According to B3LYP-D4/C-PCM with no outer waters, [TiF$_2$(H$_2$O)$_4$]+ in aqueous media (octahedral, doublet) has a bond length d(Ti-F) of 1.862 Å, a shortest Ti–OH2 bond length of 2.124 Å and a longest Ti–water bond distance of 2.192 Å.